Compound  System  Theory  Average DOS within approximately ±0.4 eV of the Fermi level [states/eV per atom]
theta-tantalum nitride  point defect O_N, x_O = 5.56%  WC  0.072